Computed values

Crystal & Space group & System & Theory & Result \\
\hline
Cs$_{8}$Cu$_{16}$IrV$_{7}$Se$_{32}$ & P1 & - & r2SCAN+rVV10 & volume per atom 25.9 A^3/atom \\
Sr2YTaO6 & P21/c & (11-3) surface & r2SCAN & γ$_{surf}$ 1.28 J/m2 \\